{"formula": "Hf1 O2", "sg": "Pca21, No. 29", "case": "complex formed by Ti on the Hf site and Zr on the Hf site (Ti_Hf–Zr_Hf), charge +1, spin 1/2, about C1 symmetry", "xc": "PBEsol on HSE06 geometries", "remark": "a lower, rearranged state exists; the electron may be partly the host's own", "total spin-up minus spin-down population of the Hf atoms [electrons]": -0.02, "total spin-up minus spin-down population of the O atoms [electrons]": 1.04, "total spin-up minus spin-down population of the Ti atoms [electrons]": -0.02, "total spin-up minus spin-down population of the Zr atoms [electrons]": 0.00}
{"formula": "zircon-type HfSiO4", "case": "complex formed by a Si antisite on the Hf site and Y on the Hf site (Si_Hf–Y_Hf), charge 0, spin 1/2, about Cs symmetry", "xc": "DD-PBE0 on HSE06 geometries", "remark": "a lower, rearranged state exists", "total spin-up minus spin-down population of the Hf atoms [electrons]": 0.00, "total spin-up minus spin-down population of the O atoms [electrons]": 1.01, "total spin-up minus spin-down population of the Si atoms [electrons]": -0.01, "total spin-up minus spin-down population of the Y atoms [electrons]": 0.00}